First-principles data

We ran rev-vdW-DF2//r²SCAN+rVV10 on the reaction Zr* + F* + H2O(g) → Zr(OH)* + HF(g) at a top Zr atom (originally bonded to 6 F) on β-ZrF4 (100) surface (surface area of 1.54 nm² per cell) (remark: not checked against measurements) and found that its reaction energy of the ligand's uptake is 0.25 eV. We ran ωB97M-V//r²SCAN+rVV10 on the reaction Ga* + F* + H2(g) → GaH* + HF(g) at a top Ga atom (originally bonded to 5 F) on GaF3(01-12) at its fivefold site (2.01 nm² cell) (remark: not checked against measurements; a state may be metastable) and found that its reaction energy of the ligand's uptake is 1.29 eV. When the reaction LaCl3(CO)* + CO(g) → LaCl3(CO)2* at a top La atom (originally bonded to 6 O) on pristine (0001) facet of h-La2O3 (surface area of 1.20 nm² per cell) is calculated with rev-vdW-DF2//r²SCAN+rVV10 (remark: not checked against measurements; a state may be metastable; the last uptake includes an O atom's return to its site), the reaction energy of the ligand's uptake is 0.05 eV. When the reaction Sc(NH2)* + F* + NH3(g) → Sc(NH2)2* + HF(g) at a top Sc atom (originally bonded to 5 F) on ScF3(100) at its fivefold site (surface area of 1.62 nm² per cell) is calculated with RPBE//r²SCAN+rVV10 (remark: not checked against measurements; includes a rearrangement of the surface), the reaction energy of the ligand's uptake is 1.36 eV. We ran r²SCAN+rVV10 on the reaction Y(NMe2)* + F* + HNMe2(g) → Y(NMe2)2* + HF(g) at a top Y atom (originally bonded to 3 O and 3 F) on fluorinated (111) surface of cubic bixbyite Y2O3, 3.1 F atoms/nm² (surface area of 1.94 nm² per cell) (remark: not checked against measurements; a state may be metastable) and found that its reaction energy of the ligand's uptake is 2.12 eV. When the reaction In(OiPr)* + F* + iPrOH(g) → In(OiPr)2* + HF(g) at a top In atom (originally bonded to 3 O and 3 F) on fluorinated (111) surface of cubic bixbyite In2O3, 3.4 F atoms/nm² (surface area of 1.78 nm² per cell) is calculated with rev-vdW-DF2//r²SCAN+rVV10 (remark: not checked against measurements), the reaction energy of the ligand's uptake is 0.01 eV. We ran rev-vdW-DF2//r²SCAN+rVV10 on the reaction Al* + F* + SiI4(g) → AlI* + SiFI3(g) at a top Al atom (originally bonded to 6 F) on α-AlF3(01-12), six-coordinated site (surface area of 1.92 nm² per cell) (remark: not checked against measurements) and found that its reaction energy of the ligand's uptake is 0.01 eV. When the reaction Hf* + F* + CH3OH(g) → Hf(OCH3)* + HF(g) at a top Hf atom (originally bonded to 6 F; already out on the surface, 6.3 Å from its lattice site) on fluorinated m-HfO2(-111), F areal density 18.3 × 10¹⁴ cm⁻² (rebuilt surface structure, A_cell = 1.31 nm²) is calculated with rev-vdW-DF2//r²SCAN+rVV10 (remark: not checked against measurements; includes a rearrangement of the surface; the surface has many rebuilt forms, and lower ones may exist; the surface is metastable, as it has a lower form), the reaction energy of the ligand's uptake is 0.25 eV. When the reaction Co(CH3)* + F* + CH4(g) → Co(CH3)2* + HF(g) at a top Co atom (originally bonded to 5 F) on CoF2(110) slab (surface area of 1.25 nm² per cell) is calculated with RPBE//r²SCAN+rVV10 (remark: not checked against measurements; its electronic state is in doubt), the reaction energy of the ligand's uptake is 1.98 eV. We ran ωB97M-V//r²SCAN+rVV10 on the reaction La(NH2)2* + Cl* + NH3(g) → La(NH2)3* + HCl(g) at a top La atom (originally bonded to 8 Cl) on LaCl3(10-10) slab (surface area of 1.96 nm² per cell) (remark: not checked against measurements; a state may be metastable) and found that its reaction energy of the ligand's uptake is 1.82 eV.